## InSn [C2/m, #12]
DFT-HSE06 results
calculated band gap: 0.00 eV
measured: InSn (phase not stated): band gap = 0 eV (a metal, no gap)

## SbGaSO6 [P312]
r2SCAN+D3(BJ) results
me*: 0.63 m0

## silver cyanide [P6mm, #183]
rVV10 results
remark: doubtful: it relaxed to a cell whose proportions differ from the given one's by over 8%
lowest optical phonon frequency at Γ (imaginary shown as negative): 156.1 cm⁻¹

## CaAl2Te4 [I422]
DFT-PBEsol results
orientationally averaged effective hole mass (harmonic average): 0.273 m0
GH: 16.30 GPa
Hill-averaged Young's modulus: 41.54 GPa
C11: 38.67 GPa
C12: 26.50 GPa